Relaxed structures from a DFT study of RuCp2 adsorbed on bare GaAs(110)

They can include metastable forms and reference structures, such as a clean host or a free molecule. Learned potentials proposed many of the starting structures, and made any amorphous part.

A slab (As30C10Ga30H10Ru), relaxed in r2SCAN+rVV10 with the first 24 atoms held:
81
Lattice="11.9803 0 0 0 11.2952 0 0 0 29" pbc="T T F"
As 1.997 1.584 5
As 5.99 1.583 5.001
As 9.984 1.584 5
As 1.997 7.231 5
As 5.99 7.231 5
As 9.984 7.231 5
Ga 0 0.397 5.671
Ga 3.993 0.396 5.671
Ga 7.987 0.396 5.671
Ga 0 6.044 5.671
Ga 3.993 6.044 5.671
Ga 7.987 6.044 5.671
Ga 1.996 2.787 7.159
Ga 5.99 2.787 7.159
Ga 9.984 2.787 7.159
As 0 4.211 7.239
As 3.993 4.21 7.239
As 7.987 4.21 7.239
Ga 1.997 8.434 7.158
Ga 5.99 8.434 7.159
Ga 9.984 8.434 7.158
As 0 9.858 7.238
As 3.994 9.858 7.238
As 7.987 9.858 7.238
Ga 0 -0.001 9.231
Ga 3.995 0 9.231
Ga 7.988 0.001 9.231
As 1.998 1.434 9.233
As 5.991 1.435 9.233
As 9.985 1.435 9.233
Ga 0.002 5.644 9.234
Ga 3.993 5.644 9.233
Ga 7.988 5.642 9.235
As 1.998 7.078 9.229
As 5.992 7.076 9.23
As 9.984 7.077 9.23
As 0.003 4.213 11.231
As 3.995 4.212 11.231
As 7.989 4.212 11.234
As -0.001 9.852 11.218
As 3.997 9.853 11.217
As 7.989 9.859 11.221
Ga 1.999 2.786 11.308
Ga 5.992 2.788 11.308
Ga 9.986 2.788 11.308
Ga 1.998 8.434 11.299
Ga 5.996 8.433 11.299
Ga 9.982 8.433 11.3
Ga -0.001 0.39 12.781
Ga 3.999 0.39 12.781
Ga 7.99 0.396 12.788
Ga 0.001 6.049 12.8
Ga 3.998 6.05 12.798
Ga 7.989 6.046 12.803
As 2 1.567 13.461
As 5.992 1.579 13.465
As 9.987 1.579 13.466
As 1.999 7.24 13.455
As 5.995 7.241 13.462
As 9.984 7.24 13.463
H 0.2 4.096 14.598
H 3.832 4.093 14.594
C 0.205 4.232 15.673
C 3.829 4.228 15.669
H 0.192 6.458 15.972
H 3.848 6.455 15.969
H 0.212 2.109 16.376
H 3.819 2.105 16.372
C 0.202 5.465 16.395
C 3.835 5.462 16.392
C 0.213 3.16 16.617
C 3.82 3.157 16.613
Ru 2.018 4.354 16.865
C 3.827 5.149 17.786
C 0.212 5.153 17.789
C 0.218 3.731 17.925
C 3.818 3.727 17.922
H 0.21 5.869 18.596
H 3.833 5.864 18.593
H 0.223 3.184 18.855
H 3.814 3.179 18.851
